Calculated properties

U2IrC2 (I4/mmm) by r2SCAN meta-GGA => mean interband ε2 from 800 to 2500 nm 39